[r2SCAN+U] CoFeTeO6 (space group P4_2nm, tetragonal): ρ = 5.88 g/cc
[r2SCAN] K2MnSe2 (space group Ibam, orthorhombic): ρ = 3.22 g/cc, energy relative to competing phases = -39 meV/atom, atomisation energy per atom = 3.30 eV per atom
[r2SCAN] AgCd2ScTe4 (space group R3m, rhombohedral): ρ = 5.72 g/cc, energy relative to competing phases = 48 meV/atom, atomisation energy per atom = 2.97 eV per atom
[r2SCAN+rVV10] Rb2CuMnCl6 (space group I4/mmm, tetragonal): ρ = 3.51 g/cc, atomisation energy per atom = 3.44 eV per atom, total DOS at the Fermi energy = 0.093 per eV per atom
[r2SCAN+D4] octasulfur monoxide (S8O) (space group Cmc2_1, orthorhombic): ρ = 2.05 g/cc, energy relative to competing phases = 60 meV/atom; vs experiment: S8O (Pca21): density 2.13 g/cm³
[r2SCAN+rVV10] Cs2CrAs2 (space group Ibam): ρ = 4.40 g/cc, atomisation energy per atom = 2.78 eV per atom, total DOS at the Fermi energy = 0.678 per eV per atom
[r2SCAN] Sc3Hf2Si3 (space group P6_3/mcm, hexagonal): ρ = 6.23 g/cc, energy relative to competing phases = 54 meV/atom, atomisation energy per atom = 5.61 eV per atom, total DOS at the Fermi energy = 0.77 per eV per atom
[r2SCAN+U] Ac2Ni2O5 (space group P4/mmm): ρ = 8.92 g/cc, energy relative to competing phases = 87 meV/atom